I₆K₂Te (Fm-3m, cubic); GGA-PBEsol (remark: doubtful); hole effective mass (harmonic mean over directions): 0.735 m0
AsMgSbSn (R3m, rhombohedral); TM; hole effective mass (harmonic mean over directions): 0.134 m0
Al₄CO₂S₂ (Cmc2₁, orthorhombic); r²SCAN; hole effective mass (harmonic mean over directions): 0.685 m0; highest Gamma-point phonon wavenumber of the calculated cell: 851.0 cm^-1
BeCl₄Li₂ (I-42m, tetragonal); HSE (remark: doubtful); hole effective mass (harmonic mean over directions): 3.060 m0
Ba₂La₂O₂S₂Se (C2/m, monoclinic); HSE (remark: doubtful); hole effective mass (harmonic mean over directions): 0.821 m0
NaAlSnTe3Se (P1); GGA-PBEsol; hole effective mass (harmonic mean over directions): 0.999 m0; G_Hill: 6.40 GPa; aggregate Young's modulus Y (VRH): 16.85 GPa; highest Gamma-point phonon wavenumber of the calculated cell: 354.4 cm^-1; mixing enthalpy with respect to I-4 NaAlSnSe₄ and I-4 NaAlSnTe₄: 1.114 meV per atom; Poisson's ratio from the Hill-averaged bulk and shear moduli: 0.316
BiBr₃Sr₃ (Pm-3m, cubic); GGA-PBEsol; hole effective mass (harmonic mean over directions): 0.267 m0; G_Hill: 16.72 GPa; aggregate Young's modulus Y (VRH): 41.67 GPa; C11: 68.51 GPa; C12: 6.74 GPa
AuGaS₂ (I-42d, tetragonal); r2SCAN+SOC (remark: doubtful: the gap is so narrow that the bands may be inverted); hole effective mass (harmonic mean over directions): 0.149 m0
As₃CsMgZn₃ (Pmm2, orthorhombic); r²SCAN; hole effective mass (harmonic mean over directions): 0.331 m0
CsBrI2 (R-3m); vdW-DF-cx (remark: doubtful); hole effective mass (harmonic mean over directions): 1.610 m0
Ba3Sc2ZrS5O4 (P1); HSE; hole effective mass (harmonic mean over directions): 0.849 m0
As₃Ga₂In₄P₃ (P3m1, trigonal); r²SCAN; hole effective mass (harmonic mean over directions): 0.110 m0
AsHMg₂ (R-3m, rhombohedral); TM (remark: doubtful); hole effective mass (harmonic mean over directions): 0.402 m0
InN₄Sc₂Y (R3m, rhombohedral); GGA-PBEsol (remark: doubtful); hole effective mass (harmonic mean over directions): 0.402 m0
GaLi₂O₄Rh (P2/m, monoclinic); GGA-PBEsol; hole effective mass (harmonic mean over directions): 1.880 m0; G_Hill: 67.76 GPa; aggregate Young's modulus Y (VRH): 173.3 GPa; Poisson's ratio from the Hill-averaged bulk and shear moduli: 0.279; isotropic aggregate V_P: 6.217 km/s
CaNaP (P4/nmm, tetragonal); r²SCAN; hole effective mass (harmonic mean over directions): 3.300 m0